DFT results

We ran HSE06 on monoclinic As1 Bi3 O6 in C2/c and found that its calculated direct band gap is 3.03 eV. When SrAg2O4 in P42/mmc is calculated with HSE06, the calculated direct band gap is 2.50 eV and the calculated band gap with SOC is 2.39 eV. We ran HSE06 on rhombohedral lithium calcium zirconium nitride Li2CaZr2N4 in R-3m and found that its calculated bandgap is 1.98 eV. We ran r2SCAN on the (0001) surface of rhombohedral K3Pd8Hg intermetallic in R3m and found that its specific surface energy is 0.71 J m⁻². When fct CoPt (100) is calculated with r2SCAN, the vacuum work function is 4.67 eV. When KTh2(PO4)3 (monoclinic, Cc) is measured, the density is 5.451 g/cm³ (X-ray diffraction). We ran r2SCAN on monoclinic KTh2(PO4)3 (potassium dithorium phosphate) in C2/c and found that its calculated density is 5.40 g/cm^3, its energy relative to the most stable decomposition products is -47 meV atom⁻¹ and its E_coh per atom is 6.31 eV atom⁻¹. When tetragonal gold indium telluride AuInTe2 in P-4m2 is calculated with r²SCAN+rVV10, the formation energy per atom is -0.24 eV atom⁻¹. When triclinic lanthanum bismuth oxide La10Bi8O27 (010) in P1 is calculated with r2SCAN (remark: may be polar), the specific surface energy is 0.32 J m⁻². When cubic MgCu4In intermetallic in F-43m is calculated with r2SCAN, the calculated density is 7.66 g/cm^3, the energy relative to the most stable decomposition products is -22 meV atom⁻¹, the E_coh per atom is 3.40 eV atom⁻¹ and the DOS(EF) is 0.43 per eV per atom. When triclinic H3 K3 S2 Se1 in P-1 is calculated with r2SCAN, the bulk modulus B0 is 15 GPa. When trigonal hafnium arsenide Hf5As4 (01-13) in P-3m1 is calculated with r2SCAN, the specific surface energy is 1.32 J m⁻². We ran HSE06 on monoclinic Ga1 Ge4 In1 N8 Na2 in Pc and found that its calculated band gap with SOC is 2.95 eV. We ran r2SCAN on MgCr2O7 in R-3m and found that its total magnetic moment per atom is 0.00 μ_B/atom. We ran HSE06 on orthorhombic titanium tin oxide Ti7Sn3O20 in Cmmm and found that its total magnetic moment per atom is 0.00 μ_B/atom. When trigonal calcium gold aluminum fluoride CaAuAlF10 in P3 is calculated with r²SCAN+rVV10, the sliding barrier ΔE_slide is 0.97 meV/Å² and the interlayer sliding barrier (at the harder gap if there are two) is 0.97 meV/Å². We ran band alignment in G0W0 (on r²SCAN's bands) on the (102) surface of Li2PbZnS4 in I-4 (remark: a learned potential puts a cut that couldn't be used 0.09 J/m² lower) and found that its E_vac − E_VBM at the G0W0 level is 7.38 eV and its electron affinity from one-shot GW is 4.83 eV.